First-principles data

We ran DD-PBE0 on HSE06 geometries on a complex of a Ga-on-Zr substitution and an O vacancy defect in monoclinic ZrO2 (charge -2, spin 1/2, on the O site with 3 Zr at a mean 2.09 Å, about C1 symmetry, nucleus: Zr with 7 O at 2.09 to 2.27 Å, 3.36 Å from the atom with the most spin) (remark: hardly checked against measurements for such a metal; much of the isotropic part may be the PAW potential's error; the isotropic part is numerically unsure by about 3 MHz; the orbital term is left out, and may be large; the isotropic part lacks core polarization) and found that its a_iso(⁹¹Zr) is 14.8 MHz.